* Ga3ZnCo4 (P4/mmm): PBEsol lattice constant a 2.837 Å, lattice constant c 11.33 Å, density 9.293 g/cm³, mean distance to the nearest neighbour 2.438 Å, shortest distance between two atoms 2.418 Å
* TiHfGe4 (C2/m), Ta on the Ti site (Ta(Ti)), 1-in-6 replacement: PBEsol substitution energy 0.3 eV
* Cu4AgNiCo6 (Cm): BLYP (remark: doubtful: it includes the strain energy of another functional's geometry) energy of mixing from Co3AgCu2 and Co3NiCu2 in the Amm2 structure 12.72 meV/atom
* Zn6HfSc2 (P6/mmm), neutral missing Zn atom (V(Zn)), cell size N_atoms = 27: vdW-DF3-opt2 density of states within about 0.4 eV of the Fermi level 0.722 states/eV per atom
* InGa5AlSb7 (Cm), neutral Sb vacancy (site 4 of 7), 28-atom cell: HSE06 calculated gap between filled and empty levels 0.000 eV
* Al4Fe2Sc (I4/mmm), Ge on the Al site (Ge(Al)), 1-in-16 replacement: r²SCAN lattice constant a 6.433 Å, lattice constant c 5.004 Å, mean distance from the doped site to its 9 nearest neighbours 2.636 Å, change in volume per atom -0.200 %
* calcium metagermanate perovskite (Pnma), Pd on the Ca site (Pd(Ca)), 1-in-8 replacement: PBEsol substitution energy 8.1 eV
* GaPdLa (P-62m), (10-10) face, d_slab = 12.4 Å: PBEsol density of states within about 0.2 eV of the Fermi level 0.740 states/eV per atom
* Mg3HgTe2Se2 (Cmm2): WC bulk modulus 43 GPa
* TiSiO4 (I41/a): optB88-vdW calculated band gap 2.5 eV
* Cu2MnRb2Te4 (C2/m), (001) face, d_slab = 9.6 Å: HSE06 calculated band gap 0.0 eV
* SrBaSi (Pnma), (100) face, d_slab = 8.4 Å: SG4 (remark: doubtful: it includes the strain energy of another functional's geometry) surface energy 0.6 J/m²
* Mn2BaPAs (I4mm), (100) face, d_slab = 3.8 Å: HSE06 (remark: doubtful: it includes the strain energy of another functional's geometry) surface energy 0.7 J/m²
* Bi5InLa2 (Cmmm), Pb on the In site (Pb(In)), 1-in-4 replacement: HSE06 density of states within about 0.4 eV of the Fermi level 0.475 states/eV per atom
* ZnBa2O3 (C2/c), Mn on the Zn site (Mn(Zn)), 1-in-4 replacement: PBEsol (remark: doubtful: differences from other cells or methods may come from unequal k-meshes, smearings or other settings) largest spin moment on one atom 3.718 μB
* LiBaP (P-6m2), La substituting for Ba, 1 in 8: r²SCAN substitution energy 0.2 eV